oxygen vacancy (V_O) in amorphous indium gallium oxide with In:Ga = 2:1 (mean value for 4 oxygen sites, each 4-fold coordinated by indium) was studied in HSE06 hybrid DFT (remark: a learned potential made the glass; not checked against measurements), where its lowest single-hop barrier (charge +2, the vacancy moves) equals 0.31 eV.
an H-occupied O vacancy in amorphous In-Zn oxide with In:Zn = 2:1 (site-averaged (6 sites) with 3 In + 1 Zn in the surrounding shell) was studied in HSE06 hybrid DFT (remark: a learned potential made the glass; not checked against measurements; in r2SCAN it would probably ionise first at some sites), where its lowest single-hop barrier (charge +1, from H on metal to a hydroxyl) equals 1.50 eV and its lowest single-hop barrier (charge +1, H moves among the metals) equals 1.30 eV.
Within HISS, oxygen vacancy (V_O) in amorphous indium zinc oxide with In:Zn = 5:1 (site-averaged value) (remark: a learned potential made the glass; not checked against measurements) is found to have a lowest single-hop barrier (charge +2, the vacancy moves) of 0.61 eV.
interstitial H in amorphous In-Ga-Zn oxide (In:Ga:Zn = 3:1:2) (mean over sites) was studied in HSE06 hybrid DFT (remark: a learned potential made the glass; not checked against measurements; in r2SCAN it would probably ionise first at some sites), where its lowest single-hop barrier (charge -1, H moves among the metals) equals 0.84 eV.
V_O filled by one H in low-density amorphous InGaZnO4 (mass density 4.75 g/cm³) (site-averaged (6 sites) with 2 In + 1 Ga in the surrounding shell) was studied in HSE06 hybrid DFT (remark: a learned potential made the glass; not checked against measurements), where its lowest single-hop barrier (charge +1, H moves among the metals) equals 1.75 eV.
Within HSE06 hybrid DFT, interstitial H in amorphous In-Ga-Zn oxide (In:Ga:Zn = 1:3:2) (mean over sites) (remark: a learned potential made the glass; not checked against measurements) is found to have a lowest single-hop barrier (charge +1, the proton moves to another O) of 0.70 eV.
oxygen vacancy (V_O) in amorphous indium zinc oxide with In:Zn = 1:3 (site-averaged value) was studied in DD-PBE0 (remark: a learned potential made the glass; not checked against measurements), where its lowest single-hop barrier (charge +2, the vacancy moves) equals 0.58 eV.
a V_O+2H complex in a-GaZnO (Ga:Zn = 1:2) (site-averaged value) was studied in DD-PBE0 (remark: a learned potential made the glass; not checked against measurements), where its lowest single-hop barrier (charge 0, H moves among the metals) equals 0.66 eV, its lowest single-hop barrier (charge 0, from two H on metals to one H on metal and a hydroxyl) equals 1.60 eV and its lowest single-hop barrier (charge 0, from two H on metals to H2) equals 1.64 eV.